{"formula": "HfZr2Se6", "sg": "No. 164", "case": "2 GPa", "xc": "DFT (PBEsol)", "calculated band gap [eV]": 0.00}
{"formula": "In10SbP3As6", "sg": "P1", "case": "+1.5% shear strain between [001] and [100]", "xc": "revTPSS", "remark": "doubtful: so small a gap may close between the k-points", "calculated band gap [eV]": 0.03}
{"formula": "IrWO5", "sg": "No. 38", "case": "uniaxial strain ∥ [010]: -1%", "xc": "r2SCAN meta-GGA", "DOS within ~0.2 eV of E_F [states/eV per atom]": 0.233, "E_strained − E_unstrained [meV/atom]": 1.804, "uniaxial stress (tension positive) [GPa]": -4.313}
{"formula": "ordered Sn0.625Si0.375", "sg": "No. 156", "xc": "r2SCAN meta-GGA", "volume per atom [A^3/atom]": 29.2}
{"formula": "ordered Ni2Sn0.5Si0.5", "sg": "No. 187", "xc": "SevenNet-l3i5 (machine-learned potential)", "Voigt–Reuss–Hill shear modulus [GPa]": 18.63, "Hill Young's modulus E_H [GPa]": 54.01, "c11 [GPa]": 228.4, "c12 [GPa]": 219.1, "c13 [GPa]": 104.2, "c33 [GPa]": 296.6}
{"formula": "LiAsSe2", "sg": "No. 12", "case": "input structure in space group C2/m", "xc": "PET-MAD-S 1.6 (machine-learned potential)", "remark": "without LO-TO splitting", "highest Γ-point phonon frequency [cm^-1]": 281}
{"formula": "Ca2TiPbO6", "sg": "No. 38", "xc": "SevenNet-l3i5 (machine-learned potential)", "volume per atom [A^3/atom]": 14.3}
{"formula": "ordered CdS0.5Te0.5", "sg": "No. 156", "xc": "DFT (PBE)", "volume per atom [A^3/atom]": 31.5}